Calculated properties

Si (silicon), Fe_i–H_i, charge +2, spin 3/2, about Cs symmetry
functional: hybrid DFT (HSE06)
combined contribution of all iron atoms to the net spin magnetisation: 2.78 electrons
combined contribution of all hydrogen atoms to the net spin magnetisation: 0.00 electrons
combined contribution of all silicon atoms to the net spin magnetisation: 0.22 electrons